Computed values

Task: estimate the HSE06 result for a Si dangling bond (backed by three O) with Sb in place of the Si near the interface of SiO2 on Si(001) (3.1 Å into the amorphous SiO2 from interface 1) (remark: one site in one model; not checked against measurements).
Answer: passivation reaction energy (negative if exothermic) exchanging atoms with rhombohedral Sb and Si (Fermi level at mid-gap of Si) 1.33 eV

Task: estimate the ωB97X-D3(BJ) result for the gas-phase ligand exchange IrCl3 + Al(CH3)3 → Ir(CH3)Cl2 + Al(CH3)2Cl.
Answer: interatomic distance R(Ir-C) of the newly created bond in the first product 2.01 Å, Mayer bond order of the new Ir-C bond in the first product 1.03, Hirshfeld charge of Ir in the first product 0.26 e, length of the new aluminum–chlorine bond in the second reaction product 2.11 Å, MBO of the newly formed Al–Cl bond in product 2 1.14 and Hirshfeld charge on Al in the second product 0.58 e

Q: What does transition-state theory on optB88-vdW//r²SCAN+rVV10 give for 1-hexyne adsorbed on a-SiO2 with an OH site density of 4.1 sites/nm² (in-plane cell area 1.45 nm²) (remark: not checked against measurements; one patch of a glass that a learned potential made; the slab has a lower form)?
A: The Arrhenius activation energy for molecular desorption (250 °C) is 1.03 eV, the log10 k_des (k_des in s⁻¹) for desorption of the intact molecule at 150 °C is 5.0, the log10 k_des (k_des in s⁻¹) for desorption of the intact molecule at 250 °C is 7.3, the log10 k_des (k_des in s⁻¹) for desorption of the intact molecule at 350 °C is 8.9 and the log10 k_des (k_des in s⁻¹) for desorption of the intact molecule at 450 °C is 10.0.

Q: What does r²SCAN give for an O atom (neighbours Zn at 1.96 Å (which has 4 O), Zn at 2.04 Å (4 O), Zn at 2.06 Å (4 O), In at 2.11 Å (4 O); 3.11 Å from the defect) at an O vacancy (charge +1; the missing O was bonded to 2 In and 2 Zn; nearest metals Zn at 2.0 Å, In at 2.3 Å, Zn at 2.5 Å, In at 2.9 Å and Zn at 3.3 Å) in amorphous In-Zn-O with In:Zn = 1:5 (remark: not checked against measurements; a learned potential made the glass; it may ionize in a larger cell; this form is never the stable one in HSE06)?
A: The ¹⁷O a_iso is -60.9 MHz, the principal ¹⁷O HFCC (smallest in magnitude) is -52.3 MHz, the ¹⁷O hyperfine coupling A_yy (intermediate-magnitude principal value) is -52.4 MHz and the largest-magnitude ¹⁷O A-tensor principal component is -78.0 MHz.

Q: What does HSE06 give for hydrogen interstitial near the heterointerface of an amorphous Al2O3 film on amorphous InGa3Zn2O8 (4.0 Å from interface 1 in a-InGa3Zn2O8, bonded to 1 O for q = +1 and to 1 Ga + 1 Zn for q = -1) (remark: one site in one model)?
A: The net magnetic moment (spin only) in charge state +1 is 0.00 Bohr magnetons, the shortest bond length of the H atom, to O, charge state +1 is 0.978 Å and the intrinsic atomic orbital (IAO) partial charge of H in charge state +1 is 0.38 e.

Task: estimate the CCSD(T)//ωB97X-D3(BJ) result for the dissociative attachment of a free electron to InHBr (gas phase, products InH⁻ and Br) (remark: not checked against measurements).
Answer: thermochemical threshold E_th(0 K) 1.82 eV

Task: estimate the ωB97X-D3(BJ) result for the transition state for gas-phase ligand exchange between Al(CH3)2Cl and SiCl4 to give Al(CH3)Cl2 and SiCl3CH3 (reaction path with spin multiplicity 1).
Answer: length of the breaking Al–C bond 2.03 Å, Mayer bond order of the breaking Al–C bond 0.68, length of the breaking Si–Cl bond 2.16 Å, Mayer bond order of the breaking Si–Cl bond 0.85, Al···Cl separation in the nascent bond 2.29 Å and Mayer bond order between the bond-forming Al and Cl atoms 0.57

Q: What does HSE06 ΔSCF on r²SCAN+rVV10 geometries give for a surface O atom (bonded to H and 2 Al, and to Zn of the adsorbate; donating 2 H bonds to O; level with the adsorbate-free surface's top heavy atom) beside intact adsorbed ZnMe2 on hydroxyl-covered (0001) face of alpha-Al2O3 bearing 15.3 bridged OH groups per square nanometre (coverage 0.73 × 10¹⁴ cm⁻²) (remark: its lab check passed, but had no case like this)?
A: The BE(O 1s) relative to E_vac of the surface prior to adsorption (single-line experimental calibration) is 535.74 eV and the O 1s core-level shift with respect to the substrate line is 1.59 eV.

Q: What does r²SCAN+rVV10 give for a Cl atom (in ClMoO2; bonded to Mo, and to Ti of the surface) of the adsorbed product of the step MoO2Cl2 → MoO2Cl* + Cl* on bare TiN(100) (coverage 0.86 per nm²) (remark: the product may have lower forms)?
A: The interatomic distance between bonded Cl and Mo atoms is 2.40 Å, the interatomic distance of the Cl-Ti bond (adsorbate to substrate) is 2.57 Å and the z − z(top heavy atom of the adsorbate-free surface) is 2.6 Å.

Task: estimate the PBEsol on HSE06 geometries result for carbon at the aluminum position in 2H-AlN (charge 0, spin 1/2, about Cs symmetry, nucleus: Al with 4 N at 1.87 to 1.94 Å, 2.76 Å from the atom with the most spin, mean of 2 alike) (remark: the isotropic part lacks core polarization).
Answer: isotropic hyperfine parameter a for ²⁷Al 16.3 MHz and b(²⁷Al) = (A_∥ − A_iso)/2 1.57 MHz

Q: What does LDA give for lutetium-doped wurtzite GaN (41.7% of cation sites) (cell and ions relaxed to zero stress, single Ga28Lu20N48 SQS cell) (remark: the same calculation in r2SCAN+rVV10 missed its lab check)?
A: The electronic dielectric constant in the basal plane is 6.34 and the optical dielectric constant along the c-axis is 6.51.

Q: What does ωB97M-V/C-PCM//B3LYP-D4 give for OH⁻ attack in aqueous solution that breaks the Si–Si bond of Si(OH)2-Si on a (100)-type edge of a ten-atom silicon cage passivated with hydrogen (explicit solvation by 3 further H2O, 1 mol dm⁻³ etchant, by an associative mechanism) (remark: this method missed its lab check; in ωB97M-V/SMD it lies below a neighboring minimum, so is no barrier from that side)?
A: The ΔG‡ of TS2 (Si–Si scission, 25 °C) measured from the separated reactants is -6.5 kJ mol⁻¹.